{"compound": "Si(110), with one H on each top Si atom, after replacing 7.2 H per nm² by Br", "system": "removal of one surface atom as SiBr2(g), 1.25 nm² cell", "method": "HSE06//r2SCAN+rVV10", "remark": "not checked against measurements; a rebuilt layer, which a real surface needn't reach; an upper bound", "lowest removal energy found among the sites, with any ligands supplied by the surface [eV]": 3.98}